{"compound": "AlGa2BN4", "space_group": "Amm2", "method": "PET-MAD-S 1.6+D3(BJ) (machine-learned potential)", "remark": "doubtful: the cell and its end members may not have kept one structure", "ΔE_mix vs. Amm2 AlB3N4 and Amm2 AlGa3N4 [meV atom⁻¹]": 143.6}